Calculated properties

O vacancy with added H near the amorphous La2O3/amorphous SiO2 interface, 3.1 angstroms inside the La2O3 (amorphous) from interface 1 by HISS (remark: one site in one model; the glass itself may hold the carrier; the same calculation in HSE06 missed its lab check) → transition level above valence band of amorphous La2O3 (+1/0) 4.65 eV, transition level above valence band of amorphous La2O3 (0/-1) 4.94 eV
extra H atom at an interstitial site near the amorphous La2O3/amorphous HfO2 interface, z = 0.7 Å into a-La2O3 (z = 0 at interface 1), nearest bonded atoms 1 O at q = +1, 1 Hf and 2 La at q = -1 by DFT-HSE06 (remark: one site in one model; a metastable level; not converged with the cell's size; this method missed its lab check) → transition level above valence band of amorphous La2O3 (0/-1) 1.09 eV, transition level below conduction band of amorphous La2O3 (0/-1) 3.64 eV, transition level above valence band of amorphous HfO2 (0/-1) 1.77 eV, transition level below conduction band of amorphous HfO2 (0/-1) 3.78 eV